Calculated properties

With rev-vdW-DF2, we obtain for the reaction Rh(EtCp)(cod)* → Rh(EtCp)* + cod* on Rh(211) precovered with 11.2 H per nm² (1.78 nm² cell, cod: 1,5-cyclooctadiene) (remark: the barrier may be too high, as the path starts above the reactants' lowest state; a lower path, on which other bonds change too, may exist; DFT didn't follow the whole path) a Rh-C distance in the transition state (breaking bond) of 2.23 Å, a magnitude of the transition state's imaginary frequency (rigid slab) of 57 cm-1, a net Bader charge on the adsorbate in the transition state of -0.03 e and a zero-point correction to the forward barrier of -0.10 eV.